rhombohedral Na3SmBr6(11-20) surface in #148, 3.7 Å film; PBEsol+SOC (remark: doubtful: the gap is so narrow that the bands may be crossed or inverted); calculated bandgap 0.08 eV
tetragonal HfZr2Ru3 in #123, Hf-site W, 1 in 4; r²SCAN; ΔE_sub 2.83 eV
orthorhombic V2TiMoS8 in #25, neutral antisite Mo on the vanadium sublattice (site 1 of 2), 24-atom cell; rVV10; density of electronic states g(E) within roughly 0.4 eV on either side of the Fermi level 0.529 states/eV per atom; spin polarization near the Fermi level -1.24 %; net magnetic moment of the simulation cell (spin only) 2.522 μ_B; maximum spin magnetic moment on a single atom 0.777 μ_B
Be2Ge2PSb2As in P1; PBEsol; heat of formation -0.05 eV/atom
monoclinic Zr2NiCu(0 0 1) surface in #11, 17.8 Å film; r²SCAN; work function φ 2.99 eV
cubic TiV4W in #216, vanadium-site Ta, 1 in 16; mBEEF (remark: doubtful: it includes the strain energy of another functional's geometry); ΔE_sub 0.44 eV
orthorhombic Ba3Ga2Ge2 in #71, Ga-site Pb, 1 in 10; PBEsol; ΔE_sub 0.31 eV
Sc2PSe in Pmmn; r²SCAN; cell volume per atom 19.6 Å^3/atom